Simulation summary

Calculations on the La–Pb pair (neutral atoms, isolated) (lowest-energy electronic solution found, classical scattering integral over the repulsive part of the pair potential, Pb impact on La at rest, energy as E_lab) with scalar-relativistic r2SCAN (remark: not checked against measurements) yield a nuclear stopping cross section (at 249 eV) of 773 eV Å², a nuclear stopping cross section (at 747 eV) of 1480 eV Å², a nuclear stopping cross section (at 2492 eV) of 2830 eV Å² and a nuclear stopping cross section (at 7475 eV) of 4750 eV Å².